First-principles data

Q: What does DFT-r2SCAN give for a free-standing (100) nanofilm (thickness 0.66 nm) of Ta (space group Im-3m, no. 229) (4 atomic layers, 300 K, current along [011]) (remark: not checked against measurements)?
A: The ballistic Landauer conductance per unit width at μ − E_F = -0.2 eV is 7.66 G₀/nm, the ballistic Landauer conductance per unit width at μ − E_F = -0.1 eV is 5.62 G₀/nm, the ballistic Landauer conductance per unit width at μ − E_F = +0.1 eV is 7.55 G₀/nm and the ballistic Landauer conductance per unit width at μ − E_F = +0.2 eV is 9.77 G₀/nm.

Q: What does PBEsol on rescaled r2SCAN geometries give for a free-standing (0001) nanofilm (thickness 0.64 nm) of Ru (space group P63/mmc, no. 194) (3 atomic layers, with 7.9 Cl atoms/nm² adsorbed in an ordered layer on the top face, 300 K, current along [11-20]) (remark: not checked against measurements; the adsorbed atoms are so close that they probably repel and overlap)?
A: The ballistic Landauer conductance per unit width at μ − E_F = -0.2 eV is 11.0 G₀/nm, the ballistic Landauer conductance per unit width at μ − E_F = -0.1 eV is 11.8 G₀/nm, the ballistic Landauer conductance per unit width at μ − E_F = +0.1 eV is 12.1 G₀/nm and the ballistic Landauer conductance per unit width at μ − E_F = +0.2 eV is 12.3 G₀/nm.

Q: What does RPBE on rescaled r2SCAN geometries give for a free-standing (001) nanofilm (thickness 0.78 nm) of WSi2 (space group I4/mmm, no. 139) (6 atomic layers, both faces Si-terminated and cut 1.29 Å above the next W layer, 300 K, current along [110]) (remark: not checked against measurements)?
A: The ballistic electrical conductance per unit transverse length is 6.15 G₀/nm, the conductance per unit cross-section in the ballistic limit is 0.605 ×10¹⁵ S/m², the conductance per unit cross section relative to bulk in the ballistic limit is 4.56 and the relative conductivity σ/σ_bulk (constant-τ approximation, same τ for both) is 2.72.

Task: estimate the RPBE on rescaled r2SCAN geometries result for a free-standing (100) nanofilm (thickness 1.75 nm) of CoSi (space group P213, no. 198) (32 atomic layers, both faces Co/Si-terminated and cut 1.32 Å above the next Co/Si layer, 300 K, current along the more conductive in-plane <100> axis) (remark: not checked against measurements; functionals differ widely on its moments).
Answer: ballistic electrical conductance per unit transverse length 4.64 G₀/nm, conductance per unit cross-section in the ballistic limit 0.202 ×10¹⁵ S/m², conductance per unit cross section relative to bulk in the ballistic limit 2.68, relative conductivity σ/σ_bulk (constant-τ approximation, same τ for both) 2.37 and majority-spin ballistic conductance fraction G_maj/(G_maj + G_min) 72 %

Task: estimate the PBEsol + non-self-consistent spin-orbit coupling on rescaled r2SCAN geometries result for a free-standing 1.75 nm thick (0001) film of MoP (space group P-6m2) (11 atomic layers, both faces Mo-terminated, with 5.5 N atoms/nm² adsorbed in an ordered layer on the top face, 300 K, current along [1-100]) (remark: not checked against measurements).
Answer: ballistic Landauer conductance per unit width at μ − E_F = -0.2 eV 12.0 G₀/nm, ballistic Landauer conductance per unit width at μ − E_F = -0.1 eV 11.3 G₀/nm, ballistic Landauer conductance per unit width at μ − E_F = +0.1 eV 10.4 G₀/nm and ballistic Landauer conductance per unit width at μ − E_F = +0.2 eV 10.4 G₀/nm

Task: estimate the DFT-PBEsol result for a free-standing 2.94 nm thick (100) film of Pt (space group Fm-3m) (15 atomic layers, 300 K, current along [011]) (remark: not checked against measurements).
Answer: ballistic Landauer conductance per unit width at μ − E_F = -0.2 eV 67.7 G₀/nm, ballistic Landauer conductance per unit width at μ − E_F = -0.1 eV 67.7 G₀/nm, ballistic Landauer conductance per unit width at μ − E_F = +0.1 eV 56.7 G₀/nm and ballistic Landauer conductance per unit width at μ − E_F = +0.2 eV 50.5 G₀/nm

Q: What does PBEsol on rescaled r2SCAN geometries give for a free-standing (001) nanofilm (thickness 3.06 nm) of NiSi (space group Pnma, no. 62) (44 atomic layers, both faces Si-terminated and cut 0.59 Å above the next Ni layer, 300 K, current along [100]) (remark: not checked against measurements; a slightly lower magnetic state may exist)?
A: The ballistic Landauer conductance per unit width at μ − E_F = -0.2 eV is 19.2 G₀/nm, the ballistic Landauer conductance per unit width at μ − E_F = -0.1 eV is 20.9 G₀/nm, the ballistic Landauer conductance per unit width at μ − E_F = +0.1 eV is 22.1 G₀/nm and the ballistic Landauer conductance per unit width at μ − E_F = +0.2 eV is 24.9 G₀/nm.

Q: What does DFT-r2SCAN give for a free-standing 0.62 nm thick (111) film of NiSi2 (space group Fm-3m) (6 atomic layers, both faces Si-terminated and cut 0.78 Å above the next Ni layer, with 8 H atoms/nm² adsorbed in an ordered layer on the top face, 300 K, current along [1-21]) (remark: not checked against measurements; magnetic here, unlike the bulk, perhaps spuriously)?
A: The ballistic Landauer conductance per unit width at μ − E_F = -0.2 eV is 5.35 G₀/nm, the ballistic Landauer conductance per unit width at μ − E_F = -0.1 eV is 4.68 G₀/nm, the ballistic Landauer conductance per unit width at μ − E_F = +0.1 eV is 4.35 G₀/nm and the ballistic Landauer conductance per unit width at μ − E_F = +0.2 eV is 3.96 G₀/nm.

Task: estimate the PBEsol on rescaled r2SCAN geometries result for a free-standing 0.56 nm thick (100) film of PtSi (space group Pnma) (8 atomic layers, both faces Si-terminated and cut 0.96 Å above the next Pt layer, 300 K, current along [010]) (remark: not checked against measurements).
Answer: ballistic Landauer conductance per unit width at μ − E_F = -0.2 eV 5.96 G₀/nm, ballistic Landauer conductance per unit width at μ − E_F = -0.1 eV 6.20 G₀/nm, ballistic Landauer conductance per unit width at μ − E_F = +0.1 eV 4.77 G₀/nm and ballistic Landauer conductance per unit width at μ − E_F = +0.2 eV 4.38 G₀/nm

Q: What does DFT-r2SCAN give for a free-standing (11-20) nanofilm (thickness 0.32 nm) of Pd2Si (space group P-62m, no. 189) (5 atomic layers, unlike faces with the top one Pd-terminated and cut 0.44 Å above the next Pd layer, 300 K, current along [0001]) (remark: not checked against measurements)?
A: The ballistic Landauer conductance per unit width at μ − E_F = -0.2 eV is 2.62 G₀/nm, the ballistic Landauer conductance per unit width at μ − E_F = -0.1 eV is 2.35 G₀/nm, the ballistic Landauer conductance per unit width at μ − E_F = +0.1 eV is 1.60 G₀/nm and the ballistic Landauer conductance per unit width at μ − E_F = +0.2 eV is 2.09 G₀/nm.

Task: estimate the RPBE on rescaled r2SCAN geometries result for a free-standing 4.97 nm thick (0001) film of WC (space group P-6m2) (35 atomic layers, both faces W-terminated, 300 K, current along [1-100]) (remark: not checked against measurements; its bands differ slightly from the self-consistent ones).
Answer: ballistic Landauer conductance per unit width at μ − E_F = -0.2 eV 25.1 G₀/nm, ballistic Landauer conductance per unit width at μ − E_F = -0.1 eV 22.3 G₀/nm, ballistic Landauer conductance per unit width at μ − E_F = +0.1 eV 16.5 G₀/nm and ballistic Landauer conductance per unit width at μ − E_F = +0.2 eV 14.8 G₀/nm

Q: What does RPBE on rescaled r2SCAN geometries give for a free-standing 0.81 nm thick (110) film of NiAl (space group Pm-3m) (4 atomic layers, 300 K, current along [001]) (remark: not checked against measurements)?
A: The ballistic Landauer conductance per unit width at μ − E_F = -0.2 eV is 10.7 G₀/nm, the ballistic Landauer conductance per unit width at μ − E_F = -0.1 eV is 10.6 G₀/nm, the ballistic Landauer conductance per unit width at μ − E_F = +0.1 eV is 9.94 G₀/nm and the ballistic Landauer conductance per unit width at μ − E_F = +0.2 eV is 9.91 G₀/nm.

Q: What does RPBE on rescaled r2SCAN geometries give for a free-standing (100) nanofilm (thickness 3.94 nm) of Mo (space group Im-3m, no. 229) (25 atomic layers, 300 K, current along [001]) (remark: not checked against measurements)?
A: The ballistic electrical conductance per unit transverse length is 40.5 G₀/nm, the conductance per unit cross-section in the ballistic limit is 0.790 ×10¹⁵ S/m², the conductance per unit cross section relative to bulk in the ballistic limit is 0.634 and the relative conductivity σ/σ_bulk (constant-τ approximation, same τ for both) is 0.435.

Task: estimate the RPBE on rescaled r2SCAN geometries result for a free-standing 0.76 nm thick (100) film of Rh (space group Fm-3m) (4 atomic layers, with 6.9 Cl atoms/nm² adsorbed in an ordered layer on the top face, 300 K, current along [001]) (remark: not checked against measurements).
Answer: ballistic Landauer conductance per unit width at μ − E_F = -0.2 eV 16.9 G₀/nm, ballistic Landauer conductance per unit width at μ − E_F = -0.1 eV 16.0 G₀/nm, ballistic Landauer conductance per unit width at μ − E_F = +0.1 eV 13.3 G₀/nm and ballistic Landauer conductance per unit width at μ − E_F = +0.2 eV 13.2 G₀/nm

Q: What does RPBE on rescaled r2SCAN geometries give for a free-standing (110) nanofilm (thickness 0.68 nm) of MoSi2 (space group I4/mmm, no. 139) (3 atomic layers, with 5.6 O atoms/nm² adsorbed in an ordered layer on the top face, 300 K, current along [1-1-1]) (remark: not checked against measurements)?
A: The ballistic Landauer conductance per unit width at μ − E_F = -0.2 eV is 4.46 G₀/nm, the ballistic Landauer conductance per unit width at μ − E_F = -0.1 eV is 3.34 G₀/nm, the ballistic Landauer conductance per unit width at μ − E_F = +0.1 eV is 3.60 G₀/nm and the ballistic Landauer conductance per unit width at μ − E_F = +0.2 eV is 4.10 G₀/nm.

Task: estimate the RPBE on rescaled r2SCAN geometries result for a free-standing (110) nanofilm (thickness 0.73 nm) of Au (space group Fm-3m, no. 225) (5 atomic layers, 300 K, current along [001]) (remark: not checked against measurements).
Answer: ballistic electrical conductance per unit transverse length 6.96 G₀/nm, conductance per unit cross-section in the ballistic limit 0.727 ×10¹⁵ S/m², conductance per unit cross section relative to bulk in the ballistic limit 0.866 and relative conductivity σ/σ_bulk (constant-τ approximation, same τ for both) 0.724

Task: estimate the DFT-r2SCAN result for a free-standing (100) nanofilm (thickness 1.84 nm) of ScAl3 (space group Pm-3m, no. 221) (9 atomic layers, both faces Al-terminated, 300 K, current along [010]) (remark: not checked against measurements).
Answer: ballistic Landauer conductance per unit width at μ − E_F = -0.2 eV 13.5 G₀/nm, ballistic Landauer conductance per unit width at μ − E_F = -0.1 eV 12.5 G₀/nm, ballistic Landauer conductance per unit width at μ − E_F = +0.1 eV 10.9 G₀/nm and ballistic Landauer conductance per unit width at μ − E_F = +0.2 eV 10.9 G₀/nm

Task: estimate the DFT-r2SCAN result for a free-standing (111) nanofilm (thickness 1.23 nm) of CoSi2 (space group Fm-3m, no. 225) (12 atomic layers, both faces Si-terminated and cut 0.77 Å above the next Co layer, with 8.2 F atoms/nm² adsorbed in an ordered layer on the top face, 300 K, current along [1-21]) (remark: not checked against measurements).
Answer: ballistic Landauer conductance per unit width at μ − E_F = -0.2 eV 12.1 G₀/nm, ballistic Landauer conductance per unit width at μ − E_F = -0.1 eV 12.1 G₀/nm, ballistic Landauer conductance per unit width at μ − E_F = +0.1 eV 9.89 G₀/nm and ballistic Landauer conductance per unit width at μ − E_F = +0.2 eV 8.70 G₀/nm

Q: What does RPBE on rescaled r2SCAN geometries give for a free-standing (112) nanofilm (thickness 0.45 nm) of NbAs (space group I41md, no. 109) (4 atomic layers, unlike faces with the top one Nb-terminated, 300 K, current along [11-1]) (remark: not checked against measurements)?
A: The ballistic Landauer conductance per unit width at μ − E_F = -0.2 eV is 3.04 G₀/nm, the ballistic Landauer conductance per unit width at μ − E_F = -0.1 eV is 1.28 G₀/nm, the ballistic Landauer conductance per unit width at μ − E_F = +0.1 eV is 0.926 G₀/nm and the ballistic Landauer conductance per unit width at μ − E_F = +0.2 eV is 1.97 G₀/nm.

Task: estimate the DFT-r2SCAN result for a free-standing (110) nanofilm (thickness 0.71 nm) of Al2Cu (space group I4/mcm, no. 140) (7 atomic layers, both faces Al-terminated and cut 0.77 Å above the next Cu layer, 300 K, current along [1-1-1]) (remark: not checked against measurements).
Answer: ballistic Landauer conductance per unit width at μ − E_F = -0.2 eV 9.60 G₀/nm, ballistic Landauer conductance per unit width at μ − E_F = -0.1 eV 9.70 G₀/nm, ballistic Landauer conductance per unit width at μ − E_F = +0.1 eV 9.59 G₀/nm and ballistic Landauer conductance per unit width at μ − E_F = +0.2 eV 9.42 G₀/nm

Q: What does PBEsol + non-self-consistent spin-orbit coupling on rescaled r2SCAN geometries give for a free-standing (111) nanofilm (thickness 1.78 nm) of Ir (space group Fm-3m, no. 225) (8 atomic layers, with 7.8 N atoms/nm² adsorbed in an ordered layer on the top face, 300 K, current along [1-21]) (remark: not checked against measurements)?
A: The ballistic Landauer conductance per unit width at μ − E_F = -0.2 eV is 31.8 G₀/nm, the ballistic Landauer conductance per unit width at μ − E_F = -0.1 eV is 32.2 G₀/nm, the ballistic Landauer conductance per unit width at μ − E_F = +0.1 eV is 31.6 G₀/nm and the ballistic Landauer conductance per unit width at μ − E_F = +0.2 eV is 31.6 G₀/nm.

Q: What does DFT-PBEsol give for a free-standing (110) nanofilm (thickness 0.2 nm) of AlCo (space group Pm-3m, no. 221) (1 atomic layer, 300 K, current along [001]) (remark: not checked against measurements)?
A: The ballistic electrical conductance per unit transverse length is 3.64 G₀/nm, the conductance per unit cross-section in the ballistic limit is 1.41 ×10¹⁵ S/m², the conductance per unit cross section relative to bulk in the ballistic limit is 2.90, the relative conductivity σ/σ_bulk (constant-τ approximation, same τ for both) is 1.85 and the majority-spin ballistic conductance fraction G_maj/(G_maj + G_min) is 36 %.

Task: estimate the DFT-r2SCAN result for a free-standing (100) nanofilm (thickness 0.64 nm) of TiN (space group Fm-3m, no. 225) (3 atomic layers, 300 K, current along [011]) (remark: not checked against measurements).
Answer: ballistic Landauer conductance per unit width at μ − E_F = -0.2 eV 9.09 G₀/nm, ballistic Landauer conductance per unit width at μ − E_F = -0.1 eV 9.47 G₀/nm, ballistic Landauer conductance per unit width at μ − E_F = +0.1 eV 9.92 G₀/nm and ballistic Landauer conductance per unit width at μ − E_F = +0.2 eV 10.2 G₀/nm

Task: estimate the DFT-r2SCAN result for a free-standing 0.24 nm thick (100) film of PtAl (space group P213) (2 atomic layers, both faces Al/Pt-terminated and cut 0.92 Å above the next Al/Pt layer, 300 K, current along the less conductive in-plane <100> axis) (remark: not checked against measurements).
Answer: ballistic Landauer conductance per unit width at μ − E_F = -0.2 eV 4.04 G₀/nm, ballistic Landauer conductance per unit width at μ − E_F = -0.1 eV 4.14 G₀/nm, ballistic Landauer conductance per unit width at μ − E_F = +0.1 eV 3.46 G₀/nm and ballistic Landauer conductance per unit width at μ − E_F = +0.2 eV 3.34 G₀/nm